Simulation summary

InGaPAs [Pmm2] (+0.5% biaxial strain in the (100) plane) was studied in PET-MAD-S 1.6+D3(BJ) (machine-learned potential), where its volume equals 24 Å³ per atom.

monoclinic PdPtNi2O4 [No. 12] (+2.4% biaxial strain in the (100) plane) was studied in LDA, where its volume equals 11 Å³ per atom.

hexagonal ZrCr6GaSn5 [No. 187] was studied in PBE, where its volume equals 17 Å³ per atom.

Within PBEsol, monoclinic La3Sc2P5 [No. 12] (at 6 GPa) is found to have a volume of 22 Å³ per atom.